| Crystal | Functional | Result |
|---|---|---|
| Ge(111)–CN (ε = +1.2%) | HSE06 | depth of the valence band maximum below the vacuum level 8.98 eV; electron affinity 8.58 eV |
| F/Si(111) at +1% strain | HSE06 | depth of the valence band maximum below the vacuum level 7.02 eV; electron affinity 5.96 eV |
| H/Ge(111) at +2.5% strain | Our DFT code (r2SCAN) | depth of the valence band maximum below the vacuum level 4.51 eV; electron affinity 4.51 eV |
| ⅔ CN + ⅓ SiH3 on the C face of 3C-SiC(111) at +2.5% strain | HSE06 | depth of the valence band maximum below the vacuum level 9.03 eV; electron affinity 6.96 eV |
| 1:1:1 Br/CH₃/H-terminated Si(111) surface (ε = −2%) | VASP (HSE06) | depth of the valence band maximum below the vacuum level 4.95 eV; electron affinity 4.00 eV |
| Si-terminated 3C-SiC(111) surface functionalized with ⅔ CN and ⅓ I | Our DFT code (r2SCAN) | depth of the valence band maximum below the vacuum level 8.79 eV; electron affinity 7.07 eV |
| ⅓ CN + ⅓ F + ⅓ P on the C face of 3C-SiC(111) at −1% strain | Our DFT code (r2SCAN) | depth of the valence band maximum below the vacuum level 9.48 eV; electron affinity 7.83 eV |
| 1:1:1 F/I/OLi-terminated Ge(111) surface (ε = −2%) | HSE06 | depth of the valence band maximum below the vacuum level 4.73 eV |
| diamond C(111) surface with 2/3 ML H and 1/3 ML CH₃ at a strain of −1% | Our DFT code (r2SCAN) | depth of the valence band maximum below the vacuum level 2.93 eV |
| diamond (111) terminated with 2/3 H and 1/3 OH | HSE06 | depth of the valence band maximum below the vacuum level 4.48 eV; electron affinity -0.837 eV |
| diamond (111) surface with 2/3 ML of F and 1/3 ML of H | HSE06 | depth of the valence band maximum below the vacuum level 7.29 eV; electron affinity 1.97 eV |
| ⅔ N + ⅓ CH3 on the C face of 3C-SiC(111) at +1% strain | Our DFT code (r2SCAN) | depth of the valence band maximum below the vacuum level 5.20 eV; electron affinity 3.55 eV |